Calculated properties

We ran r²SCAN+rVV10 on r²SCAN geometries on one impact of a neutral 25 eV Cl atom on bare (100) face of Si with tilted dimers in p(2×2) periodicity (arriving at 90° to the surface plane, directed at a point 0.1 Å from the highest silicon atom, line of approach 0.10 Å from top Si and 1.82 Å from Si 1.4 Å down from the top, target at 0 K) (remark: not checked against measurements; one trajectory, not a mean) and found that its lasting energy change (of the relaxed slab holding the Cl and whatever left it, at rest, over the untouched slab and the free projectile) is 3.47 eV.
When Ge (Fd-3m) with P on 3.12% of the Ge sites (1.4×10²¹ cm⁻³) (periodic array of neutral dopants, at the undoped r2SCAN lattice, no spin-orbit coupling, conduction band edge taken at L) is calculated with DFT-r2SCAN (remark: not checked against measurements; the Fermi level is uncertain; the sampled k-points may miss some valleys), the EF − EC is 0.527 eV.